1. rubidium bismuth fluoride Rb3BiF6 in R3: HSE06 computed widest gap near the Fermi level 6.254 eV, computed gap between filled and empty levels 6.254 eV
2. intermetallic Co7Pt6 in R-3m, (10-11) surface, 8.1-Å-thick slab: r2SCAN computed band gap 0.0 eV
3. Zr2PdSi2 in Immm, (100) surface, 3.8 Å film: r2SCAN+SOC (remark: doubtful: it includes the strain energy of another functional's geometry) surface energy 2.2 J/m²
4. intermetallic CaPtAl in Pnma, (100) surface, 7.1-Å-thick slab: HSEsol computed band gap 0.0 eV